Simulation summary

Calculations on the (010) surface plane of cobalt nickel arsenide CoNiAs [Pnma] (5.2 Å thick) with r²SCAN+rVV10 yield a density of states within about 0.2 eV of the Fermi energy of 0.688 states/eV per atom.

Calculations on the (010) surface of CrZrTaC3 [Imm2] (8.9 Å film) with rVV10 yield a work function Φ of 4.10 eV.